Computed values

tetragonal Nb7Zr [P4/mmm, #123], (1 1 0) slab by r2SCAN => surface energy 2.09 J/m2
monoclinic Ca2O8Sn3 [C2/m, #12] by r2SCAN => density 5.74 g/cm³, energy above competing phases 74 meV/atom, cohesive energy 5.10 eV/atom
cubic Cl3CsSb [Pm-3m, #221] by r²SCAN+rVV10 => bulk modulus 31 GPa
tetragonal FeO4Os [I41md, #109] by r²SCAN+U => density 8.06 g/cm³, energy above competing phases 6 meV/atom
rhombohedral CaN2 [R-3m, #166] by vdW-DF3-opt2 => volume 14.6 Å³/atom
rhombohedral Al6Ge5 [R-3c, #167] by HSE06 => lattice thermal conductivity in its best direction at 300 K by the Boltzmann equation in HSE06 7.03 W/(m K)
rhombohedral AgScSe2 [R3m, #160], (11-20) slab by r2SCAN (remark: perhaps lowered by a distortion) => surface energy 0.49 J/m2
rhombohedral PSTb2 [R-3m, #166] by r2SCAN => shear modulus 63 GPa, Young's modulus 155 GPa
MnGe3O8 [Cmmm], temperature: 300 by HSE06 (remark: without scattering by spins) => lattice thermal conductivity in its best direction at 300 K by the Boltzmann equation in HSE06 52.76 W/(m K), mean lattice thermal conductivity with one isotope of each element at 300 K by the Boltzmann equation in HSE06 42.50 W/(m K), lattice thermal conductivity along a at 300 K by the Boltzmann equation in HSE06 36.70 W/(m K), lattice thermal conductivity along b at 300 K by the Boltzmann equation in HSE06 32.83 W/(m K), lattice thermal conductivity along c at 300 K by the Boltzmann equation in HSE06 52.76 W/(m K)
rhombohedral BaNb6O21Rb6Sn [R3, #146] by r2SCAN => electronic permittivity by r2SCAN 4.88
LuTiTaO6 [Pnc2] by HSE06 => computed band gap 5.27 eV
monoclinic ClO4ThV [C2/m, #12] by r²SCAN+rVV10 => density 5.25 g/cm³, energy above competing phases -49 meV/atom, cohesive energy 6.58 eV/atom
orthorhombic B2Be2O5 [Imm2, #44], temperature: 300 by Boltzmann equation in r²SCAN => mean lattice thermal conductivity in r2SCAN at 300 K 80.8 W/(m K), lattice thermal conductivity in its worst direction at 300 K by the Boltzmann equation in r2SCAN 46.08 W/(m K), ratio of the best direction's lattice thermal conductivity to the worst's at 300 K by the Boltzmann equation in r2SCAN 3.13, mean width of the phonons, as a share of their frequency, at 300 K by the Boltzmann equation in r2SCAN 0.50 %, share of the lattice thermal conductivity that is tunnelling between modes at 300 K by the Boltzmann equation in r2SCAN 1.00 %
monoclinic GeSe4Sn3 [Pm, #6] by r²SCAN+rVV10 => volume 26.3 Å³/atom
Be9O6N2 [P63/mmc] by r2SCAN => bulk modulus 222 GPa
cubic FTbTe [P213, #198], U: 5, valence: 3 by r²SCAN+U, with Tb³⁺ and U = 5 eV => position of the highest filled 4f level by r2SCAN+U -3.6 eV, position of the lowest empty 4f level by r2SCAN+U 2.6 eV